Within HSE06-D3(BJ)//r²SCAN+rVV10, the ligand transfer F* + Al(C2H5)3 → C2H5* + AlF(C2H5)2, which hands C2H5 to a top In atom (originally bonded to 6 F) on (011̄2) facet of InF₃ (surface unit cell of 1.17 nm²) (remark: not checked against measurements) is found to have an adsorption energy before reaction (negative if bound) of -2.29 eV, a reaction energy from the separated reactants to the separated products of -0.66 eV, a ΔE_rxn (separated reactants → adsorbed products, before desorption) of -2.26 eV, a desorption energy of the product molecule of 1.60 eV and a ΔE_rxn (separated reactants → separated products, lowest-energy surface configuration found) of -0.74 eV.
The reaction WCl5 → WCl4* + Cl* (dissociative adsorption) on bare W(110) (1.13 nm² cell) was studied in RPBE//r²SCAN+rVV10 (remark: not checked against measurements), where its adsorption energy before reaction (negative if bound) equals -3.55 eV, its reaction energy relative to the separated reactants equals -3.56 eV and its reaction energy at the most stable site found, from separated reactants to product equals -4.14 eV.
The reaction SbH3(g) → SbH2* + H* (dissociative adsorption; SbH2 goes to the Al atom and H to the As atom) at two bonded surface atoms (bare Al and bare As) on clean AlAs(110) surface (1.36 nm² surface cell) was studied in RPBE//r²SCAN+rVV10 (remark: not checked against measurements), where its reactant adsorption energy (negative if bound) equals -0.18 eV, its reaction energy relative to the separated reactants equals 0.19 eV and its reaction energy from the separated reactants to the product, at the best site found equals -0.43 eV.
Within r²SCAN+rVV10, the etch step (*Ge)SiBr3 + H2O(g) → *GeH + SiBr3(OH)(g) (H2O breaking the last Si-Ge back bond) on Ge(111) with a single hydrogen atom chemisorbed on each first-layer germanium atom (1.25 nm² supercell) (remark: not checked against measurements) is found to have a reactant adsorption energy (negative if bound) of -0.23 eV, a reaction energy from separated reactants to separated products of -0.38 eV, a ΔE (separated reactants → adsorbed products) of -0.70 eV and a desorption energy E_des of the volatile product of 0.32 eV.
Within HSE06-D3(BJ)//r²SCAN+rVV10 with a CCSD(T) cluster correction, the reaction (O)2ZrCl2* + H2O → (O)2ZrCl(OH)* + HCl (co-reactant's ligand exchange; following O-H* + ZrCl4 → O-ZrCl3* + HCl and then O-H* + O-ZrCl3* → (O)2ZrCl2* + HCl; the grafted Zr is bonded to two O and one OH of the surface) on amorphous SiO₂ surface with 4.1 OH groups per square nanometer (1.45 nm² surface cell) (remark: not checked against measurements; includes a rearrangement of the surface; one patch of a glass that a learned potential made) is found to have a reactant adsorption energy (negative if bound) of -1.02 eV.
Within HSE06-D3(BJ)//r²SCAN+rVV10, the reaction H2O(g) → OH* + H* (dissociative adsorption; OH goes to the Ga atom and H to the Sb atom) at two bonded surface atoms (bare Ga and bare Sb) on clean GaSb(110) (1.58 nm² cell) (remark: not checked against measurements) is found to have an adsorption energy before reaction (negative if bound) of -0.79 eV and a reaction energy relative to the separated reactants of 0.10 eV.
The etch step (*Si)2(*SiF)SiF + CF2(g) → (*Si)(*SiF)SiF-CF2-*Si (CF2 inserting into the Si-Si back bond) on fluorine-passivated Si(100)-2×1 surface with one fluorine atom on each dimer atom (1.18 nm² supercell) was studied in RPBE//r²SCAN+rVV10 (remark: not checked against measurements), where its reactant adsorption energy (negative if bound) equals 0.18 eV and its reaction energy from separated reactants to product equals -0.83 eV.
The ligand transfer F* + HCl → Cl* + HF, which hands Cl to a top In atom (originally bonded to 3 O and 3 F) on fluorinated bixbyite In2O3(111), with 3.4 F per nm² (1.78 nm² cell) was studied in rev-vdW-DF2//r²SCAN+rVV10 (remark: not checked against measurements; the reagent may bind far more strongly at the surface's O), where its adsorption energy before reaction (negative if bound) equals -0.17 eV.